According to r2SCAN, BaIr4Se8 [C2/m, #12] has a principal EFG component Vzz at the Ba site of -17.8 ×10²¹ V/m², an electric field gradient asymmetry η at the barium nucleus of 0.74, a magnitude of the Ba quadrupole coupling constant of 101 MHz and a highest nuclear quadrupole resonance frequency of barium of 55.1 MHz.

According to r2SCAN, La5PtZn2 [Pbam, #55] has a principal EFG component Vzz at the Zn site of -1.96 ×10²¹ V/m², an electric field gradient asymmetry η at the zinc nucleus of 0.88, a magnitude of the Zn quadrupole coupling constant of 5.79 MHz and a highest nuclear quadrupole resonance frequency of zinc of 1.56 MHz.

At the r2SCAN level, TlIF6 [R-3m] shows a principal EFG component Vzz at the F site of 13.3 ×10²¹ V/m² and an electric field gradient asymmetry η at the fluorine nucleus of 0.12.

According to r2SCAN, AgPbS3Y [C2/m, #12] has a principal EFG component Vzz at the Ag site of -6.09 ×10²¹ V/m², an electric field gradient asymmetry η at the silver nucleus of 0.09, a principal EFG component Vzz at the Pb site of 14.4 ×10²¹ V/m², an electric field gradient asymmetry η at the lead nucleus of 0.28, a principal EFG component Vzz at the Y site of 0.90 ×10²¹ V/m² and an electric field gradient asymmetry η at the yttrium nucleus of 0.69.

According to r2SCAN, Ag2LaPd4 [I4/mmm, #139] has a principal EFG component Vzz at the La site of -2.88 ×10²¹ V/m², an electric field gradient asymmetry η at the lanthanum nucleus of 0.00, a magnitude of the La quadrupole coupling constant of 14.4 MHz, a highest nuclear quadrupole resonance frequency of lanthanum of 3.08 MHz, a principal EFG component Vzz at the Pd site of 9.44 ×10²¹ V/m² and an electric field gradient asymmetry η at the palladium nucleus of 0.32.

At the r2SCAN level, CsN3O4S2 [P21/c, #14] shows a principal EFG component Vzz at the Cs site of -3.21 ×10²¹ V/m², an electric field gradient asymmetry η at the cesium nucleus of 0.80, a magnitude of the Cs quadrupole coupling constant of 0.266 MHz and a highest nuclear quadrupole resonance frequency of cesium of 0.053 MHz.

According to r2SCAN, In3La5Y [P63/mcm, #193] has a principal EFG component Vzz at the Y site of -3.12 ×10²¹ V/m², an electric field gradient asymmetry η at the yttrium nucleus of 0.00, a principal EFG component Vzz at the In site of 1.18 ×10²¹ V/m², an electric field gradient asymmetry η at the indium nucleus of 0.12, a magnitude of the In quadrupole coupling constant of 22.0 MHz and a highest nuclear quadrupole resonance frequency of indium of 3.66 MHz.

According to r²SCAN+rVV10, BiScTeY [R3m, #160] has a principal EFG component Vzz at the Y site of -1.66 ×10²¹ V/m², an electric field gradient asymmetry η at the yttrium nucleus of 0.00, a principal EFG component Vzz at the Sc site of -0.36 ×10²¹ V/m², an electric field gradient asymmetry η at the scandium nucleus of 0.00, a magnitude of the Sc quadrupole coupling constant of 1.90 MHz and a highest nuclear quadrupole resonance frequency of scandium of 0.408 MHz.

According to r2SCAN, Co4InTi5 [P4/mmm, #123] has a principal EFG component Vzz at the In site of -7.53 ×10²¹ V/m², an electric field gradient asymmetry η at the indium nucleus of 0.00, a magnitude of the In quadrupole coupling constant of 140 MHz and a highest nuclear quadrupole resonance frequency of indium of 23.4 MHz.

According to r2SCAN, CRu3Th [Pm-3m, #221] has a principal EFG component Vzz at the Th site of 0.00 ×10²¹ V/m², a principal EFG component Vzz at the Ru site of -3.15 ×10²¹ V/m², an electric field gradient asymmetry η at the ruthenium nucleus of 0.00, a magnitude of the Ru quadrupole coupling constant of 35.0 MHz, a highest nuclear quadrupole resonance frequency of ruthenium of 10.5 MHz and a principal EFG component Vzz at the C site of 0.00 ×10²¹ V/m².

According to r2SCAN, ScFe2Ga [Pmma] has a principal EFG component Vzz at the Sc site of -2.36 ×10²¹ V/m², an electric field gradient asymmetry η at the scandium nucleus of 0.80, a magnitude of the Sc quadrupole coupling constant of 12.6 MHz, a highest nuclear quadrupole resonance frequency of scandium of 2.51 MHz, a principal EFG component Vzz at the Ga site of 6.06 ×10²¹ V/m² and an electric field gradient asymmetry η at the gallium nucleus of 0.17.

At the r2SCAN level, MoTaW4 [P21/m, #11] shows a principal EFG component Vzz at the Ta site of 2.40 ×10²¹ V/m², an electric field gradient asymmetry η at the tantalum nucleus of 0.38, a magnitude of the Ta quadrupole coupling constant of 184 MHz, a highest nuclear quadrupole resonance frequency of tantalum of 38.8 MHz, a principal EFG component Vzz at the Mo site of 1.12 ×10²¹ V/m² and an electric field gradient asymmetry η at the molybdenum nucleus of 0.10.

At the r2SCAN level, Ni3PtSi4Y2 [P-4m2, #115] shows a principal EFG component Vzz at the Y site of 2.49 ×10²¹ V/m² and an electric field gradient asymmetry η at the yttrium nucleus of 0.11.

At the r2SCAN level, TaVAl2 [P4/mmm] shows a principal EFG component Vzz at the Ta site of 14.6 ×10²¹ V/m², an electric field gradient asymmetry η at the tantalum nucleus of 0.00, a magnitude of the Ta quadrupole coupling constant of 1116 MHz, a highest nuclear quadrupole resonance frequency of tantalum of 239 MHz, a principal EFG component Vzz at the V site of 2.90 ×10²¹ V/m² and an electric field gradient asymmetry η at the vanadium nucleus of 0.00.

At the r2SCAN level, ScMgZr2 [P4mm] shows a principal EFG component Vzz at the Sc site of 0.93 ×10²¹ V/m², an electric field gradient asymmetry η at the scandium nucleus of 0.00, a magnitude of the Sc quadrupole coupling constant of 4.95 MHz, a highest nuclear quadrupole resonance frequency of scandium of 1.06 MHz, a principal EFG component Vzz at the Mg site of -0.47 ×10²¹ V/m² and an electric field gradient asymmetry η at the magnesium nucleus of 0.00.

At the r²SCAN+rVV10 level, Po2SrTl2 [R-3m, #166] shows a principal EFG component Vzz at the Po site of -7.60 ×10²¹ V/m² and an electric field gradient asymmetry η at the polonium nucleus of 0.00.

At the r2SCAN level, K2IrH2F8 [P21/c] shows a principal EFG component Vzz at the K site of -1.10 ×10²¹ V/m², an electric field gradient asymmetry η at the potassium nucleus of 0.27, a magnitude of the K quadrupole coupling constant of 1.60 MHz, a highest nuclear quadrupole resonance frequency of potassium of 0.811 MHz, a principal EFG component Vzz at the H site of 2.78 ×10²¹ V/m² and an electric field gradient asymmetry η at the hydrogen nucleus of 0.02.

According to r2SCAN, Am2MoN4 [Fddd, #70] has a principal EFG component Vzz at the Mo site of -8.31 ×10²¹ V/m², an electric field gradient asymmetry η at the molybdenum nucleus of 0.99, a magnitude of the Mo quadrupole coupling constant of 4.42 MHz, a highest nuclear quadrupole resonance frequency of molybdenum of 1.17 MHz, a principal EFG component Vzz at the N site of -1.82 ×10²¹ V/m² and an electric field gradient asymmetry η at the nitrogen nucleus of 0.49.

At the r²SCAN+rVV10 level, Hg4MnTe5 [I-4, #82] shows a principal EFG component Vzz at the Mn site of 0.154 ×10²¹ V/m², an electric field gradient asymmetry η at the manganese nucleus of 0.00, a magnitude of the Mn quadrupole coupling constant of 1.23 MHz and a highest nuclear quadrupole resonance frequency of manganese of 0.368 MHz.

At the r²SCAN+rVV10 level, (N2H6)(HPO3F)2 [C2/c] shows a principal EFG component Vzz at the N site of 8.71 ×10²¹ V/m², an electric field gradient asymmetry η at the nitrogen nucleus of 0.07, a magnitude of the N quadrupole coupling constant of 4.31 MHz, a highest nuclear quadrupole resonance frequency of nitrogen of 3.30 MHz, a principal EFG component Vzz at the P site of 6.66 ×10²¹ V/m² and an electric field gradient asymmetry η at the phosphorus nucleus of 0.71.

At the r2SCAN level, SiTa2Ti [Cmcm, #63] shows a principal EFG component Vzz at the Ti site of -2.25 ×10²¹ V/m², an electric field gradient asymmetry η at the titanium nucleus of 0.53, a magnitude of the Ti quadrupole coupling constant of 13.5 MHz, a highest nuclear quadrupole resonance frequency of titanium of 2.80 MHz, a principal EFG component Vzz at the Ta site of 9.89 ×10²¹ V/m² and an electric field gradient asymmetry η at the tantalum nucleus of 0.98.

According to r2SCAN, As2NbO8Tl [P-3m1, #164] has a principal EFG component Vzz at the Tl site of 5.82 ×10²¹ V/m², an electric field gradient asymmetry η at the thallium nucleus of 0.00, a principal EFG component Vzz at the Nb site of 0.94 ×10²¹ V/m², an electric field gradient asymmetry η at the niobium nucleus of 0.00, a magnitude of the Nb quadrupole coupling constant of 7.31 MHz and a highest nuclear quadrupole resonance frequency of niobium of 1.22 MHz.

At the r2SCAN level, Cs2KNaSn4 [Cmcm, #63] shows a principal EFG component Vzz at the Cs site of 3.28 ×10²¹ V/m², an electric field gradient asymmetry η at the cesium nucleus of 0.95, a magnitude of the Cs quadrupole coupling constant of 0.272 MHz, a highest nuclear quadrupole resonance frequency of cesium of 0.053 MHz, a principal EFG component Vzz at the K site of -1.19 ×10²¹ V/m² and an electric field gradient asymmetry η at the potassium nucleus of 0.54.

According to r²SCAN+U+rVV10, Cl8Cs3W [Cmc21, #36] has a principal EFG component Vzz at the W site of 28.1 ×10²¹ V/m² and an electric field gradient asymmetry η at the tungsten nucleus of 0.12.